First-principles data

PBEsol gives YPdAsP [P4/nmm, tetragonal] an elastic Debye temperature θ_D of 317.7 K.
MACE-MPA-0 (machine-learned potential) predicts that V₆GaIr [Pm3̄, cubic] (SL with (m, n) = (1, 1)) has an elastic Debye temperature θ_D of 420.3 K.
PBEsol gives LaYCd₆ [P4/mmm, tetragonal] (SL with (m, n) = (1, 1)) an elastic Debye temperature θ_D of 204.6 K.
PET-MAD-S 1.6 (machine-learned potential) predicts that BaCaPt₄Bi₂Sb₂ [Pm, monoclinic] (SL with (m, n) = (1, 1)) has an elastic Debye temperature θ_D of 142.5 K.
PET-OMat-S (machine-learned potential) gives ZrTaNbN [P4mm] (1 + 1 superlattice) an elastic Debye temperature θ_D of 339.5 K.
PET-OMat-S (machine-learned potential) gives YLuNi₄Sb₂ [P6̄m2, hexagonal] (SL with (m, n) = (1, 1)) an elastic Debye temperature θ_D of 303.9 K.
PET-OMat-S (machine-learned potential) gives Sc₃Ru₂Fe [Cmmm, orthorhombic] an elastic Debye temperature θ_D of 317.2 K.
PBEsol+D3(BJ) predicts that Ba₂CuAgSb₂ [P6̄m2, hexagonal] (SL with (m, n) = (1, 1)) has an elastic Debye temperature θ_D of 245.8 K.
PBEsol predicts that CuCNSe [R3m] has an elastic Debye temperature θ_D of 255.8 K.
PBEsol predicts that CsBaSb [P6₃/mmc, hexagonal] has an elastic Debye temperature θ_D of 167.1 K.
PBEsol gives SrFeCoP₂ [I4̄m2, tetragonal] an elastic Debye temperature θ_D of 452.0 K.
PBEsol gives ZrVPt₄Ga₂ [P3̄m1, trigonal] (SL with (m, n) = (2, 2)) an elastic Debye temperature θ_D of 264.9 K.
PET-MAD-S 1.6 (machine-learned potential) predicts that LaAuInGa₂ [Imm2, orthorhombic] has an elastic Debye temperature θ_D of 222.1 K.
MACE-MPA-0 (machine-learned potential) predicts that TiNbFe₃Pt₃ [Pmm2, orthorhombic] (SL with (m, n) = (1, 1)) has an elastic Debye temperature θ_D of 371.4 K.
MACE-MPA-0 (machine-learned potential) predicts that LaYAu₂O₄ [P3̄m1, trigonal] (SL with (m, n) = (1, 1)) has an elastic Debye temperature θ_D of 241.0 K.
PBEsol predicts that InGaP2 [P3m1] (1 + 1 superlattice) has an elastic Debye temperature θ_D of 346.2 K.
PET-OMat-S (machine-learned potential) predicts that SrCaMgGa₇ [Pmm2, orthorhombic] (SL with (m, n) = (1, 1)) has an elastic Debye temperature θ_D of 268.0 K.
PET-MAD-S 1.6 (machine-learned potential) predicts that AlGaN₂ [P3m1, trigonal] (SL with (m, n) = (1, 1)) has an elastic Debye temperature θ_D of 742.8 K.
PET-OMat-S (machine-learned potential) gives MnNi₂Pd₂Cu₃ [P4mm, tetragonal] (SL with (m, n) = (1, 1)) an elastic Debye temperature θ_D of 337.3 K.
MACE-MPA-0 (machine-learned potential) predicts that LiHg₂InSe₂S₂ [C2, monoclinic] (SL with (m, n) = (1, 1)) has an elastic Debye temperature θ_D of 178.0 K.
PET-MAD-S 1.6 (machine-learned potential) gives InAl₂NAsP [Pm, monoclinic] (SL with (m, n) = (1, 1)) an elastic Debye temperature θ_D of 409.3 K.
MACE-MPA-0 (machine-learned potential) gives NaLiTiCrSe4 [P2/m] (1 + 1 superlattice) an elastic Debye temperature θ_D of 293.4 K.
PBEsol predicts that OsRuN₄ [Pmn2₁, orthorhombic] (SL with (m, n) = (2, 2)) has an elastic Debye temperature θ_D of 709.1 K.
PET-OMAD-S (machine-learned potential) gives Cd2TaN3 [Cmc21] an elastic Debye temperature θ_D of 292.7 K.